Simulation summary

LaPdHg in P-62m | r2SCAN+D3(BJ)-ATM | formation energy -0.79 eV/atom
BaAg2Sn3 in P6/mmm, neutral Ag vacancy, 36-atom cell, from the pure elements | HSE06 (remark: doubtful: it includes the strain energy of another functional's geometry) | formation energy 0.08 eV
HfNiP in P-6m2, Fe on the Ni site, on 1 of 12 sublattice sites | r²SCAN | density of states within about 0.4 eV of the Fermi level 0.446 states/eV per atom
Ge3Ir8Si in Pm | r²SCAN | mean distance from Si to its 7 nearest neighbours 2.484 Å | mean distance from Ge to its 7 nearest neighbours 2.531 Å
B2Cr3(101) slab in P4/mbm, 6.3-Å-thick slab | PBEsol (remark: doubtful) | magnetic moment 0.13 μB/atom
Co3Fe5 in I4/mmm | HSE06 (remark: doubtful: it includes the strain energy of another functional's geometry) | formation energy -0.31 eV/atom
Ta4Al5 in I4/mmm | r2SCAN+rVV10 | density of states within about 0.4 eV of the Fermi level 0.380 states/eV per atom
Mg3SSe2 in Cc | r²SCAN | lattice constant a 7.154 Å | lattice constant b 12.40 Å | lattice constant c 7.148 Å
AgAl3Ti2(010) slab in Cmmm, 18.6-Å-thick slab | PBEsol | density of states within about 0.2 eV of the Fermi level 0.648 states/eV per atom
YNi4As2 in P42/mnm, (001) surface, 3.7 Å film | PBEsol | work function 4.25 eV
NaHfZr2O6 in Cm | vdW-DF | theoretical band gap 0.00 eV
CuCNS in P63mc, Cd substituting for Cu, 1 in 8 | LDA (remark: doubtful: it includes the strain energy of another functional's geometry) | substitution energy 1.92 eV
Cs2La2SSe3 in P3m1 | r2SCAN+rVV10 | theoretical widest gap near the Fermi level 2.551 eV | theoretical gap between filled and empty levels 2.551 eV
Pt4Sn(001) slab in Imma, 7.3-Å-thick slab | r²SCAN | density of states within about 0.2 eV of the Fermi level 0.983 states/eV per atom
thallium monotelluride in C2/c | HISS (remark: doubtful) | density of states within about 0.4 eV of the Fermi level 0.245 states/eV per atom
AgTiZr in P4/nmm | SevenNet-l3i5 (machine-learned potential) | formation energy -0.09 eV/atom
CaFe4Si4Zr in P4/mmm, neutral Si monovacancy (4-fold site), supercell of 40 atoms | HSE12s (remark: doubtful) | net spin moment of the cell 41.5 μB
B2Fe3Zr in P6/mmm | MS-B86bl | magnetic moment 0.43 μB/atom
Cu8Ni3PdSi4 in Immm | PET-OMat-S (machine-learned potential) | bulk modulus 158 GPa
AlIn2Sc3 in P4/mmm, neutral Sc monovacancy (next to 8 In and 4 Sc), 24-atom cell, μ_i = μ_i(pure element) | PBEsol | formation energy 1.45 eV
ClF2K in R-3m | r2SCAN+D3(BJ)-ATM | theoretical widest gap near the Fermi level 3.726 eV | theoretical gap between filled and empty levels 3.726 eV
AlCoIrTa in P4mm, neutral Co antisite on the Ta site, 32-atom cell, μ_i = μ_i(pure element) | PBEsol | formation energy 0.57 eV
CsCl-type RuSi in Pm-3m, Zn substituting for Ru, 1 in 16 | HSE03 | density of states within about 0.4 eV of the Fermi level 0.173 states/eV per atom
VTa2NbC4 in R3m, (11-20) surface, 7.7 Å film | HSE06 | density of states within about 0.2 eV of the Fermi level 0.251 states/eV per atom
AlB3N2P2 in Cm | TASK | electron effective mass 0.84 m_e
AuPd8Zn2(001) slab in C2/m, 11.8-Å-thick slab | HISS | work function 4.74 eV
GaRu4Y5 in P4/mmm, neutral Y monovacancy (8-fold site), 40-atom cell, μ_i = μ_i(pure element) | HSE06 (remark: doubtful: it includes the strain energy of another functional's geometry) | formation energy 6.01 eV
HgMgSe2(010) slab in Cm, 6.4-Å-thick slab | HSE03 | ionization potential 6.13 eV
As3GaIr4La2 in P-4m2, neutral La monovacancy, 30-atom cell, μ_i = μ_i(pure element) | PET-OMAD-S (machine-learned potential) | formation energy 4.21 eV
C3Nb2VW in R3m, neutral Nb antisite on the W site, supercell of 28 atoms | PBEsol | density of states within about 0.4 eV of the Fermi level 0.395 states/eV per atom
GeLiPdSc in F-43m | WC | elastic constant C44 87.65 GPa | Poisson's ratio (Hill average) 0.288
AsCuLi2S4 in I-42m, O on the S site, on 1 of 20 sublattice sites | HSE06 (remark: doubtful: a label or description may not fit the structure that was computed) | mean distance from the doped site to its 4 nearest neighbours 2.154 Å